compound  symmetry  system  functional  remark  isotropic ²⁹Si hyperfine coupling a [MHz]  axial ²⁹Si hyperfine coupling b (A∥ = a + 2b) [MHz]
diamond cubic Si  -  substitutional Au impurity adjacent to a F interstitial defect, charge -1, spin 1/2, about Cs symmetry, nucleus: Si with 4 Si at 2.36 Å, 3.8 Å from the atom with the most spin, mean of 2 alike  DFT-HSE06  sensitive to the k-mesh; rough, as it's sensitive to the k-mesh; the isotropic part lacks core polarization  -18.9  -2.38
4H-SiC  P63mc  Ge on Si's site next to a vacancy of C, 4H polytype, charge -1, spin 1/2, on the hexagonal site of C and the hexagonal site of Si, about C1 symmetry, nucleus: Si with 3 C at 1.88 to 1.91 Å, with the most spin  DD-PBE0 on HSE06 geometries  the isotropic part lacks core polarization  -419  -44.0